Zr on Mo's site beside O on S's site in free-standing monolayer 2H-MoS2 by HSE06 (remark: such sites, shapes and spins missed their lab check) -> Bader (QTAIM) charge of the Zr atom, q = 0 2.03 e, shortest O–Mo interatomic distance at charge 0 2.02 Å, Bader (QTAIM) charge of the O atom, q = 0 -1.14 e, total spin magnetization for charge state -1 1 Bohr magnetons, shortest Zr–O interatomic distance at charge -1 2.07 Å, Bader (QTAIM) charge of the Zr atom, q = -1 2.01 e
β-ZrF4(100), top Zr atom (originally bonded to 6 F) carrying 2 CH3CN, 1.54 nm² cell by r2SCAN+rVV10 -> Bader charge on Zr 2.89 e, summed ligand Bader charge 0.19 e, Zr atom outward displacement 0.11 Å, shortest bond length between the Zr atom and the surface 2.09 Å, residual coordination number of the Zr atom to the surface 5
clean m-ZrO2(-111), top Zr atom (originally bonded to 6 O) carrying 2 dmae (the surface has 2 H on its O atoms; dmae = 2-dimethylaminoethoxide), lateral cell area of 1.33 nm² by r2SCAN+rVV10 (remark: a state may be metastable; crowded by its periodic images) -> Bader charge on Zr 2.71 e, summed ligand Bader charge -1.28 e, Zr atom outward displacement 0.11 Å, shortest bond length between the Zr atom and the surface 2.10 Å, residual coordination number of the Zr atom to the surface 5